We ran r²SCAN with half a core hole on an O atom (neighbours Ga at 1.93 Å (which has 4 O), Zn at 1.98 Å (4 O), In at 2.27 Å (5 O), In at 2.31 Å (6 O); 2.77 Å from the defect) at an O vacancy (charge +2; the missing O was bonded to 2 In, 1 Ga and 1 Zn; nearest metals In at 1.9 Å, Ga at 2.0 Å, In at 2.6 Å, In at 2.9 Å and Zn at 3.2 Å) in amorphous In-Ga-Zn-O (In:Ga:Zn = 3:1:2) (broadening of 1 eV, energy axis shifted so the ZnO peak matches experiment) (remark: not checked against measurements; a learned potential made the glass; includes a lasting rearrangement of the glass) and found that its peak absorption cross section at the oxygen K edge (1st peak out of 2) is 1.06 Mb and its O K-edge absorption cross section at the 2nd of 2 peaks is 1.21 Mb.